Calculated properties

| Crystal | Space group | Theory | Average volume per atom [Å3/atom] |
|---|---|---|---|
| orthorhombic BaSr3H4P4 | #44 | DFT-r2SCAN | 23.2 |